First-principles data

r²SCAN on HSE06 geometries run on beta-silicon nitride, nearest-neighbor V_N–V_Si pair, charge +1, spin 1, on the N site with 3 Si at a mean 1.73 Å, about C1 symmetry, nucleus: N with 3 Si at 1.70 to 1.74 Å, 4.83 Å from the atom with the most spin, mean of 2 alike (remark: in a test radical the isotropic part was over 25% off the all-electron value) finished: ¹⁴N Fermi contact hyperfine constant = 3.46 MHz, ¹⁴N anisotropic hyperfine constant b (A∥ = a + 2b) = 1.45 MHz